When LaRhGeN (No. 129) is calculated with r²SCAN, the mean Bader charge (La) is 1.81 e, the mean Bader charge (Rh) is -0.61 e, the mean Bader charge (Ge) is 0.51 e and the mean Bader charge (N) is -1.72 e.
We ran r²SCAN on Y2Ir4Ga3Sn (No. 115) and found that its elastic constant (C11) is 194 GPa, its elastic constant (C12) is 113 GPa, its elastic constant (C13) is 132 GPa, its elastic constant (C33) is 202 GPa, its elastic constant (C44) is 19.8 GPa and its elastic constant (C66) is 50.2 GPa.
We ran r²SCAN+rVV10 on AuGaTe2 (No. 122) and found that its shear modulus is 20.9 GPa, its Young's modulus is 55.9 GPa, its Poisson ratio is 0.34, its density is 7.32 g/cm³, its hydrostatic bulk modulus is 56.8 GPa and its universal anisotropy index is 0.86.
We ran r²SCAN on KPuSnF6 (No. 143) and found that its volume is 15.4 Å³ per atom.
We ran r²SCAN on Ba6HfO8 (Fm-3m) and found that its field gradient Vzz (Ba) is 19.2 ×10²¹ V/m², its field gradient's asymmetry (Ba) is 0.66, its quadrupole coupling size (Ba) is 109 MHz, its highest NQR line (Ba) is 58.6 MHz and its field gradient Vzz (Hf) is 0.00 ×10²¹ V/m².
When BaCaHgP2 (No. 36) is calculated with r²SCAN+rVV10, the field gradient Vzz (Ba) is 4.97 ×10²¹ V/m², the field gradient's asymmetry (Ba) is 0.89, the quadrupole coupling size (Ba) is 28.4 MHz, the highest NQR line (Ba) is 15.9 MHz, the field gradient Vzz (Ca) is 1.13 ×10²¹ V/m² and the field gradient's asymmetry (Ca) is 0.47.
When CaHfPd2 (No. 123) is calculated with r²SCAN, the nearest neighbours (Hf–Pd) is 2.79 Å and the nearest neighbours (Ca–Pd) is 3.19 Å.
We ran r²SCAN shifted to the HSE06 gap+SOC on Sr2MgBiP (No. 36) and found that its calculated onset above band gap is 0.62 eV, its onset of direct absorption at 10 per μm is 2.23 eV, its direct absorption at 589 nm is 6.4 per μm and its efficiency of an ideal solar cell 0.5 μm thick by direct absorption is 17.0 %.
We ran r²SCAN+U on Sr3AgFe2O8 (No. 25) and found that its mean Bader basin volume (Ag) is 17.4 Å³, its mean Bader basin volume (Sr) is 15.8 Å³, its mean Bader basin volume (Fe) is 6.9 Å³ and its mean Bader basin volume (O) is 12.6 Å³.
We ran r²SCAN on MgHf3Mn2 (P4/mmm) and found that its formation energy is 0.03 eV per atom.
When Zr2Ir3Si (No. 166) is calculated with r²SCAN, the electrons per atom (filled shells, Zr 4d) is 3.0, the band centre from the Fermi level (filled shells, Zr 4d) is -2.87 eV, the electrons per atom (filled shells, Ir 5d) is 8.0, the band centre from the Fermi level (filled shells, Ir 5d) is -3.53 eV, the electrons per atom (filled shells, Si 3p) is 2.9 and the band centre from the Fermi level (filled shells, Si 3p) is -4.82 eV.
We ran r²SCAN on Y3PtSe2 (No. 70) and found that its nearest neighbours (Y–Pt) is 2.80 Å and its nearest neighbours (Y–Se) is 2.91 Å.